DFT results

Mn1 Mo1(010) slab (Cmmm), thickness t = 6.4 Å by DFT-PBE (remark: doubtful) => DOS within ~0.2 eV of EF 1.229 states/eV per atom, DOS spin polarization near EF 16.03 %, max. atomic spin moment ms 2.167 Bohr magnetons
Si4 Ta1 Ti1 (F222) by DFT-r2SCAN => DOS within ~0.2 eV of EF 0.239 states/eV per atom
palladium disulfide(010) slab (Pbca), thickness t = 11.2 Å by DFT-PBE (remark: doubtful) => DOS within ~0.2 eV of EF 0.212 states/eV per atom
manganese disulfide(001) slab (Pa-3), thickness t = 10.9 Å by DFT-r2SCAN => DOS within ~0.2 eV of EF 0.238 states/eV per atom, DOS spin polarization near EF -84.11 %, max. atomic spin moment ms 3.219 Bohr magnetons
C3 Nb1 Ta1 V1 (Imm2) by DFT-PBEsol => DOS within ~0.2 eV of EF 0.437 states/eV per atom
Nb1 Si6 W2(001) slab (Fmmm), thickness t = 13.7 Å by DFT-PBE => DOS within ~0.2 eV of EF 0.456 states/eV per atom
Rh, (311) film, about 11 Å thick by RPBE => DOS within ~0.2 eV of EF 1.514 states/eV per atom
ZnSiCS (R3m), sheet, 2 layers by PBE+D4 => DOS within ~0.2 eV of EF 0.228 states/eV per atom